Computed values

crystal  space group  functional  result
trigonal Fe2IrH  P-3m1, no. 164  r2SCAN with spin-orbit coupling, self-consistent  self-consistent anisotropy constant K in r2SCAN 8.15 MJ/m³; self-consistent anisotropy energy per magnetic atom in r2SCAN 1.031 meV
orthorhombic Li2CdSiS4  Pna21, no. 33  HSEsol  volume 20.4 Å³/atom
rhombohedral copper(III) fluoride (CuF3)  R-3c, no. 167  HSE06 hybrid DFT  calculated least direct gap 3.82 eV; density 4.38 g/cm³
LiScF4  I-4m2  r2SCAN meta-GGA  volume 12.8 Å³/atom
CuNiCo3O8  Cm  r2SCAN+U  calculated least direct gap 0.56 eV
CsV(SO4)2  P-3  r2SCAN+U  density 3.40 g/cm³; energy above competing phases -49 meV/atom
orthorhombic Tl2SrO4  Pnma, no. 62  r2SCAN meta-GGA  net moment 0.00 μB/atom
Co3Mn7O16  Pm  r2SCAN+U  energy of formation -1.79 eV/atom
tetragonal Tl2HgSnTe4  I-42m, no. 121  r2SCAN+rVV10  net moment 0.00 μB/atom
cubic Ru2ReGa  Fm-3m, no. 225  r2SCAN meta-GGA  largest atomic moment 1.24 μB; magnetisation 0.00 T; lead of parallel spins over the best other order -90 meV per magnetic atom
monoclinic RbCo2O4  P21/m, no. 11  r2SCAN meta-GGA  volume 12.8 Å³/atom
Fe2Os(CN)6  P-31m  r2SCAN meta-GGA  volume 13.7 Å³/atom